Computed values

* reconstructed amorphous Si3N4 containing F and NH, after uptake of 6.9 HF per nm², lateral cell area of 1.16 nm²: r2SCAN+rVV10 (remark: a rebuilt layer, which a real surface needn't reach; one patch of a glass that a learned potential made) mean Bader charge per added fluorine atom bonded to 1 Si -0.87 e, average F–Si distance for added F with 1 bonded Si neighbours 1.587 Å
* NH2/H-terminated AlN(10-10) (NH2 on every top Al, H on every top N) with 4.3 NH2 nm⁻² exchanged for Br, lateral cell area of 0.93 nm²: r2SCAN+rVV10 mean Bader charge per added bromine atom bonded to 1 Al -0.79 e, average Br–Al distance for added Br with 1 bonded Al neighbours 2.351 Å
* a rearranged form of α-cristobalite SiO2(101) with NH2, after replacing 2.5 NH2 per nm² by F, 1.63 nm² cell: r2SCAN+rVV10 (remark: the surface is metastable, as it has a lower form) mean Bader charge per added fluorine atom bonded to 1 Si -0.87 e, average F–Si distance for added F with 1 bonded Si neighbours 1.580 Å